ωB97X-D3(BJ) run on the gas-phase oxidative addition Rh(C2H4)2(acac) + SiH2Cl2 → Rh(SiH2Cl)(C2H4)2(acac)Cl, acac: acetylacetonate finished: Si···Cl distance for the cleaved bond in the product = 2.70 angstrom, Mayer bond order of the broken Si-Cl bond in the product = 0.22, interatomic distance R(Rh-Si) of the newly created bond in the product = 2.29 angstrom, product Mayer bond order for the newly created Rh–Si bond = 0.86, interatomic distance R(Rh-Cl) of the newly created bond in the product = 2.32 angstrom, product Mayer bond order for the newly created Rh–Cl bond = 0.86
DD-PBE0 on HSE06 geometries run on ZrSiO₄ (zirconium(IV) silicate) (I4₁/amd), V_Si center, charge 0, spin 1, about C1 symmetry, nucleus: Zr with 8 O at 2.03 to 2.46 Å, 3.39 Å from the atom with the most spin (remark: a lower, rearranged state exists; the state is in doubt; the isotropic part lacks core polarization) finished: Zr-91 spin-dipolar hyperfine constant A_dip (A∥ = A_iso + 2A_dip) = -1.43 MHz
harmonic transition-state theory on RPBE//rev-vdW-DF2 run on surface reaction Hf(NH)Br₃_ads → Hf(NH)Br₂_ads + Br_ads on HfN(100), Hf/N termination finished: log10(k_1/s⁻¹), forward step, T = 200 °C = 5.9, log10(k_1/s⁻¹), forward step, T = 300 °C = 7.1, log10(k_1/s⁻¹), forward step, T = 400 °C = 7.9, base-10 logarithm of the per-site reverse rate constant in s⁻¹ at 300 °C and unit coverages = 9.6
rev-vdW-DF2 run on α-cristobalite SiO2(101) with 4.9 single silanols per nm², band of the Si-O stretch of O bonded to Mo and Si (mixed with the Mo-O stretch of O bonded to Mo and Si; one mode per cell) at the reacting site after the step O-MoCl4* + NH3 → O-MoCl3(NH2)* + HCl (earlier: MoCl5 binds at O-H and loses Cl as HCl), 1.6 nm² cell (remark: such values missed their lab check in r2SCAN+rVV10; the product may have lower forms) finished: harmonic vibrational frequency = 937 cm⁻¹
r2SCAN on HSE06 geometries run on wurtzite gallium mononitride, Pd_Ga center, charge +1, spin 1, about C3v symmetry, nucleus: Ga with 4 N at 1.93 to 1.94 Å, 3.24 Å from the atom with the most spin, mean of 6 alike (remark: the isotropic part lacks core polarization; in a test radical the isotropic part was over 25% off the all-electron value) finished: A_iso(⁶⁹Ga) = -14.8 MHz, dipolar hyperfine coupling T(⁶⁹Ga) (A∥ = A_iso + 2T) = 1.28 MHz
HSE06 run on 4H-carborundum, F_C-Ge_Si complex, 4H polytype, charge 0, spin 1/2, on the hexagonal site of Si and the quasi-cubic site of C, about C1 symmetry, nucleus: Si with 4 C at 1.86 to 1.89 Å, 3.33 Å from the atom with the most spin (remark: the isotropic part lacks core polarization) finished: ²⁹Si isotropic hyperfine coupling constant = -43.5 MHz, ²⁹Si anisotropic hyperfine parameter b (with A∥ = a + 2b) = -3.59 MHz
PBEsol on HSE06 geometries run on monoclinic hafnium(IV) oxide (P2₁/c), Zr_Hf-Nᵢ complex, charge 0, spin 1/2, about C1 symmetry, nucleus: O with 3 Hf at 2.04 to 2.15 Å, 2.51 Å from the atom with the most spin (remark: this charge is never the stable one) finished: ¹⁷O Fermi contact term = -11.4 MHz, ¹⁷O anisotropic HFCC A_aniso (A∥ = A_iso + 2A_aniso) = -10.4 MHz, quadrupolar coupling constant χ of oxygen-17 = 0.51 MHz, Voronoi atomic spin population ρ = 0.064 electrons
HSE06 run on an O vacancy with added S near the interface of amorphous Al2O3 on amorphous InGa3Zn2O8, 0.7 Å into the amorphous Al2O3 from interface 1 (remark: one site in one model; shallow levels aren't counted; the passivant doesn't stay bonded at the defect; the defect moves or rebonds away from this site; includes a wider rearrangement of the stack; a more oxidized form may be more stable; its depth differs with its charge) finished: q(E_F = E_VBM), a-InGa₃Zn₂O₈ = 6 e